When the oxygen vacancy near the interface between amorphous Al₂O₃ and ZnO(112̄0) (depth 2.3 Å in a-Al₂O₃ from interface 2, 3-fold Al-coordinated site, EF = EV(ZnO), O₂ molecule as reference) is calculated with HSE (remark: one site in one model; not converged with the cell's size; not checked against measurements), the formation energy (charge +1) is 3.03 eV and the formation energy (charge 0) is 5.68 eV.

When Al(CH₂CHCH₂)(CH₃) adsorbed on the Al-terminated Ni₂Al₃(101̄1) surface is calculated with r2SCAN+rVV10//rev-vdW-DF2 (remark: the same calculation in rev-vdW-DF2 missed its lab check), the formation energy (against Al(s), CH4(g) and H2(g)) is 2.50 eV.